Calculated properties

r²SCAN run on rutile SnO₂ (space group P4₂/mnm), As interstitial (remark: the guest may have taken a host atom's site) finished: Bader charge of the As atom in charge state +3 = 1.87 e